{"compound": "amorphous HfO2 with 6.7 OH per nm²", "system": "(cyclopentadienyl)tris(dimethylamido)hafnium adsorbed on a full inhibitor layer of 1,2,4-triazole (bound by triazole + OH* → C2H2N3* + H2O; 4.2 per nm²), less one molecule per cell,, 1.19 nm² cell, gas at 10 Pa", "method": "transition-state theory on ωB97M-V//r2SCAN+rVV10", "remark": "not checked against measurements; one patch of a glass that a learned potential made; with estimated vibrations", "log10 of the equilibrium fractional coverage by the intact molecule, ignoring reactions (250 °C)": -5.6}
{"compound": "clean TiN(100)", "system": "reaction LaCp3 → C15H14La* + H* (by C-H scission, on the surface's metal atoms; LaCp3 = tris(cyclopentadienyl)lanthanum) at a full inhibitor layer of butanethiol (bound by BuSH → C4H9S* + ½ H2; 5.6 per nm²), less one molecule per cell,, supercell area 1.78 nm², p_gas = 10 Pa", "method": "transition-state theory on r2SCAN+rVV10", "remark": "not checked against measurements; from a constrained structure, not a true saddle; the final products' energy is unknown; the inhibitors move aside, over an unknown barrier; the reference layer relaxed to a lower form; with estimated vibrations", "log10 of the net rate per site in s⁻¹, ignoring competing reactions (150 °C)": -31.4, "log10 of the net rate per site in s⁻¹, ignoring competing reactions (250 °C)": -25.6, "log10 of the net rate per site in s⁻¹, ignoring competing reactions (350 °C)": -21.6}
{"compound": "bare W(110) surface", "system": "reaction AlMe2(OiPr) → AlC4H10O* + CH3* (AlMe2(OiPr) = isopropoxodimethylaluminium) at a full inhibitor layer of butanethiol (bound by BuSH → C4H9S* + ½ H2; 6.1 per nm²), less one molecule per cell,, supercell area 1.48 nm², p_gas = 10 Pa", "method": "transition-state theory on r2SCAN+rVV10", "remark": "not checked against measurements; from a constrained structure, not a true saddle; the inhibitors move aside, over an unknown barrier; the product can fall back, so it assumes a further step that takes 1 s; the reference layer relaxed to a lower form; the top may be a constrained point on the way into the layer; with estimated vibrations", "log10 of the net rate per site in s⁻¹, ignoring competing reactions (150 °C)": -9.1, "log10 of the net rate per site in s⁻¹, ignoring competing reactions (250 °C)": -8.6, "log10 of the net rate per site in s⁻¹, ignoring competing reactions (350 °C)": -9.7}
{"compound": "bare Pt(111) surface", "system": "MoO2Cl2 adsorbed on a full inhibitor layer of acetic acid (bound by AcOH → C2H3O2* + ½ H2; 7.2 per nm²), less one molecule per cell,, 1.67 nm² periodic slab model", "method": "r2SCAN+rVV10", "remark": "not checked against measurements", "molecular adsorption energy (negative if bound) [eV]": -0.75}
{"compound": "a-MoO3 surface (4.1 OH nm⁻²) representing the native oxide of molybdenum", "system": "tricarbonyl(trimethylenemethane)ruthenium adsorbed on a full inhibitor layer of butylphosphonic acid (bound by BuPO3H2 + OH* → PC4H10O3* + H2O; 3.4 per nm²), 1.46 nm² periodic slab model", "method": "HSE06-D3(BJ)//r2SCAN+rVV10", "remark": "not checked against measurements; one patch of a glass that a learned potential made", "molecular adsorption energy (negative if bound) [eV]": -0.52}
{"compound": "amorphous SiO2 surface bearing 4.1 OH groups per nm²", "system": "reaction O-H* + Ir(MeCp)(chd) → O-Ir(MeCp)(chd·H)* (Ir(MeCp)(chd) = (1,3-cyclohexadiene)(methylcyclopentadienyl)iridium) at a full inhibitor layer of (dimethylamino)trimethylsilane (bound by SiMe3(NMe2) + H* → SiC3H9* + C2H7N; 2.8 per nm²), supercell area 1.45 nm², p_gas = 10 Pa", "method": "transition-state theory on optB88-vdW//r2SCAN+rVV10", "remark": "not checked against measurements; from a constrained structure, not a true saddle; one patch of a glass that a learned potential made; the final products' energy is unknown; the slab has a lower form; with estimated vibrations", "log10 of the net rate per site in s⁻¹, ignoring competing reactions (150 °C)": -57.6, "log10 of the net rate per site in s⁻¹, ignoring competing reactions (250 °C)": -46.9, "log10 of the net rate per site in s⁻¹, ignoring competing reactions (350 °C)": -39.7}
{"compound": "bare Cu(111)", "system": "tricarbonyl(trimethylenemethane)ruthenium adsorbed on a full inhibitor layer of 1-hexene (bound by BuCHCH2 → C6H11* + ½ H2; 2.7 per nm²), 1.48 nm² cell, gas at 10 Pa", "method": "transition-state theory on rev-vdW-DF2//r2SCAN+rVV10", "remark": "not checked against measurements; with estimated vibrations", "log10 of the equilibrium fractional coverage by the intact molecule, ignoring reactions (250 °C)": -8.4}
{"compound": "bare cubic TaN(100), distorted", "system": "MoCl5 adsorbed on a full inhibitor layer of (dimethylamino)trimethylsilane (bound by SiMe3(NMe2) → SiC5H14N* + ½ H2; 1.9 per nm²), 1.54 nm² periodic slab model", "method": "transition-state theory on optB88-vdW//r2SCAN+rVV10", "remark": "not checked against measurements; its electronic state is in doubt; the ideal slab's distortion is peculiar to this cell; with estimated vibrations", "Arrhenius activation energy of molecular desorption (400 °C) [eV]": 5.87, "log10 of the rate constant of molecular desorption in s⁻¹ (250 °C)": -36.9, "log10 of the rate constant of molecular desorption in s⁻¹ (400 °C)": -24.3, "log10 of the rate constant of molecular desorption in s⁻¹ (550 °C)": -16.3}
{"compound": "bare Ru(10-10) surface", "system": "reaction MoO2Cl2 → MoO2Cl* + Cl* at a full inhibitor layer of (dimethylamino)trimethylsilane (bound by SiMe3(NMe2) → SiC5H14N* + ½ H2; 2.2 per nm²), supercell area 0.92 nm², p_gas = 10 Pa", "method": "transition-state theory on optB88-vdW//r2SCAN+rVV10", "remark": "not checked against measurements; its electronic state is in doubt; r2SCAN+rVV10's magnetism here may be an artefact; the product can fall back, so it assumes a further step that takes 1 s; with estimated vibrations", "log10 of the net rate per site in s⁻¹, ignoring competing reactions (250 °C)": 0.8, "log10 of the net rate per site in s⁻¹, ignoring competing reactions (400 °C)": 0.6, "log10 of the net rate per site in s⁻¹, ignoring competing reactions (550 °C)": 0.5}
{"compound": "a-Al2O3 with 7.2 F/nm²", "system": "reaction HfCl4 → HfCl3* + Cl* at a full inhibitor layer of aniline (bound by aniline → aniline*; 0.9 per nm²), 1.11 nm² periodic slab model", "method": "HSE06-D3(BJ)//r2SCAN+rVV10", "remark": "not checked against measurements; in the adsorbed product the ligand only bridges to the surface; one patch of a glass that a learned potential made; the slab has a lower form", "reaction energy (from the separated reactants to the adsorbed products) [eV]": -1.45}
{"compound": "β-Si3N4(0001) with Si-H and NH surface densities of 6.0 and 6.0 nm⁻²", "system": "tetrakis(dimethylamido)hafnium adsorbed, 1.50 nm² periodic slab model", "method": "transition-state theory on HSE06-D3(BJ)//r2SCAN+rVV10", "remark": "not checked against measurements", "log10 of the rate constant of molecular desorption in s⁻¹ (150 °C)": 10.3, "log10 of the rate constant of molecular desorption in s⁻¹ (250 °C)": 12.4}
{"compound": "amorphous WO3 with 4.1 OH per nm² (a model of tungsten's native oxide), carrying the product of O-H* + MoO2Br2 → O-MoO2Br* + HBr", "system": "reaction MoO2Br* + H2 → MoHOBr(OH)*, 1.46 nm² cell, gas at 10 Pa", "method": "transition-state theory on rev-vdW-DF2//r2SCAN+rVV10", "remark": "not checked against measurements; one patch of a glass that a learned potential made; the product can fall back, so it assumes a further step that takes 1 s; with estimated vibrations", "log10 of the net rate per site in s⁻¹, ignoring competing reactions (150 °C)": -16.1, "log10 of the net rate per site in s⁻¹, ignoring competing reactions (250 °C)": -15.2, "log10 of the net rate per site in s⁻¹, ignoring competing reactions (350 °C)": -14.7, "log10 of the net rate per site in s⁻¹, ignoring competing reactions (450 °C)": -14.3}